DFT results

Formula & Case & Functional & Remark & Result \\
\hline
cleavage of hydrogen from surface-bound CH3C(CH)N, with CH2C(CH)N and H both staying adsorbed, on CoSi2(111) terminated by silicon & - & RPBE//rev-vdW-DF2 & - & E_a from the adsorbed reactant 1.32 eV \\
reaction Ni(tmeda)Cl* → NiCl* + tmeda* on Al/Ni-terminated NiAl(110) & tmeda: tetramethylethylenediamine & optB88-vdW//rev-vdW-DF2 & the same calculation in rev-vdW-DF2 missed its lab check & E_a from the adsorbed reactant 0.56 eV \\
elementary step Ti(NH)I* → TiNI* + H* at the N/Ti-terminated (100) surface of TiN & - & optB88-vdW//rev-vdW-DF2 & the same calculation in rev-vdW-DF2 missed its lab check; the barrier may be too low, as DFT didn't follow the whole path & E_a from the adsorbed reactant 0.92 eV \\
cleavage of hydrogen from surface-bound CHCHC, with CCHC and H both staying adsorbed, on Al3Ti(110) terminated by aluminum & - & r²SCAN+rVV10//rev-vdW-DF2 & the same calculation in rev-vdW-DF2 missed its lab check & E_a from the adsorbed reactant 1.17 eV \\
fragmentation of surface-bound SiH2N(CH3)2 into N(CH3)2 and SiH2 adsorbates on ZrSi2(021) (Si as the terminating layer, unit cell edges c < a < b) & - & optB88-vdW//rev-vdW-DF2 & the same calculation in rev-vdW-DF2 missed its lab check & E_a from the adsorbed reactant 0.49 eV \\
reaction C2H6* → 2 CH3* on Al-terminated γ-TiAl(110) & - & optB88-vdW//rev-vdW-DF2 & the same calculation in rev-vdW-DF2 missed its lab check & E_a from the adsorbed reactant 2.82 eV; E_a,app (from the gas-phase reactant) 2.58 eV \\
CH2OH_ad → HCHO_ad + H_ad on TiSi2(021) (C49 phase, Si termination, axes b > c > a) & - & optB88-vdW//rev-vdW-DF2 & the same calculation in rev-vdW-DF2 missed its lab check & E_a from the adsorbed reactant 0.71 eV \\
the reaction SiClCH2CHCH2* → SiCH2CHCH2* + Cl* on Co/Si-terminated CoSi(100) & - & rev-vdW-DF2 & this method missed its lab check; close to its periodic image, so may depend on the cell's size & E_a from the adsorbed reactant 0.39 eV \\
reaction Co(iPr-amd)* → Co* + iPr-amd* on Co(0001) & iPr-amd: N,N'-diisopropylacetamidinate & RPBE//rev-vdW-DF2 & - & E_a from the adsorbed reactant 0.85 eV \\
ring-opening step cyclo[C(C)CHCHC(CC)CHCH]* -> CHCHC(CC)CHCHCC* on the Ru(0001) surface & - & RPBE//rev-vdW-DF2 & - & E_a from the adsorbed reactant 1.28 eV \\
cleavage of hydrogen from surface-bound AlH(CH3)2F, with Al(CH3)2F and H both staying adsorbed, on RuAl(100) terminated by aluminum & - & r²SCAN+rVV10//rev-vdW-DF2 & the same calculation in rev-vdW-DF2 missed its lab check; only an estimate, as no saddle converged & E_a from the adsorbed reactant 0.85 eV \\
reaction cyclo[C(CCH)CCHCHCH]* → cyclo[C(C)CCHCHCH]* + CH* on Ni/Si-terminated NiSi(111) & - & optB88-vdW//rev-vdW-DF2 & the same calculation in rev-vdW-DF2 missed its lab check; a much lower path may exist & E_a from the adsorbed reactant 2.09 eV \\